MgZnCuInS4 (I-4), +2.25% shear strain between [001] and [110]
functional: r²SCAN
⟨d_NN⟩: 2.355 Å
minimum first-shell distance around S: 2.314 Å
longest S bond length in the first coordination shell: 2.485 Å

PbZrSrO5 (P-1, triclinic), lattice parameters set to CaZrPbO5 values
functional: r²SCAN
⟨d_NN⟩: 2.108 Å
average of the 6 shortest interatomic distances from the Sr site: 2.527 Å

CdZnGe2Bi4 (I-4), -4.5% biaxial strain in the (001) plane, other dimensions held
functional: r²SCAN
⟨d_NN⟩: 2.671 Å
minimum first-shell distance around Bi: 2.641 Å
longest Bi bond length in the first coordination shell: 2.781 Å

beta-AlCo, under +4.5% shear between [001] and [110]
functional: r²SCAN
⟨d_NN⟩: 2.393 Å
minimum first-shell distance around Al: 2.393 Å
longest Al bond length in the first coordination shell: 2.497 Å